## monoclinic CaPt3Ga6 [P21/m, monoclinic]
r²SCAN results
density of states at the Fermi level with spin-orbit coupling: 0.37 per eV per atom